DFT results

BaCuScTe3 (space group P21/m, monoclinic) / r2SCAN+rVV10 / Pugh's ratio B/G 1.80 / compressional wave velocity 3.55 km/s / transverse sound velocity 2.00 km/s / average speed of sound 2.23 km/s / Θ_D 213 K / theoretical minimum κ_L 0.43 W/(m K)
Tl3UNp2S6 (space group C2/m) / r2SCAN+rVV10 shifted to the HSE06 gap / calculated absorption onset relative to the band gap 0.06 eV / photon energy hν at the 10 per micron onset of direct absorption 1.18 eV / α_direct at λ = 589 nm 19 per μm / ideal solar cell efficiency η (thickness L = 0.5 μm, direct absorption) 31.1 %
EuSb2Zn2 (space group P-3m1, trigonal) / r2SCAN+rVV10 / distance between the nearest zinc and antimony atoms 2.69 Å / distance between the nearest europium and antimony atoms 3.25 Å
Ca2Ir5Si4 (space group Fmmm, orthorhombic) / DFT (r2SCAN) / ρ × λ (worst axis) 49.3 ×10⁻¹⁶ Ω m²